Simulation summary

ZnHf2O5 (#63) by LAK → electron effective mass 0.47 m_e
WMoSSe3 (P3m1), +1.5% shear strain between [1-100] and [11-20] by PBE (remark: doubtful) → electron effective mass 0.54 m_e
ordered H2Mg0.5Cd0.5O2, 2D form, biaxial in-plane strain ε = +2% by PBEsol → electron effective mass 0.51 m_e
ordered BiTeCl0.5I0.5 (#156) by GLLB-SC → electron effective mass 0.26 m_e
Pb5STe4 (I4/mmm) by revPBE → electron effective mass 0.20 m_e
Ba2SrTi3O9 (#6), under biaxial strain of +2.4% in the (001) plane by WC → electron effective mass 0.61 m_e
ordered Mg0.8Cd0.2O (#71) by PBEsol → electron effective mass 0.31 m_e
spinel CdY2Se4, sheared by +0.75% between the [110] and [001] axes by GLLB-SC → electron effective mass 0.20 m_e
BaMgC2O6 (R-3m), +2.25% biaxial strain in the (10-10) plane by r2SCAN → electron effective mass 0.93 m_e
ordered Hf0.5Zr0.5O2 (#11) by WC (remark: doubtful: the differences between the cells may be largely numerical noise or rounding) → electron effective mass 0.84 m_e
SiWO5 (#107), at p = 8 GPa by PBE (remark: doubtful) → electron effective mass 1.06 m_e
ordered HfSn0.5Ge0.5O4 (#65) by PBEsol → electron effective mass 0.34 m_e
ordered Mg0.25Cd0.5Zn0.25O (#160) by PBEsol (remark: doubtful: the gap is so narrow that the bands may be inverted) → electron effective mass 0.08 m_e
ScTaO4 (#115), at p = 10 GPa by PBE → electron effective mass 0.66 m_e
YAl4N5 (#166) by PBE → electron effective mass 0.50 m_e
Na6S5O (#143) by r2SCAN → electron effective mass 0.41 m_e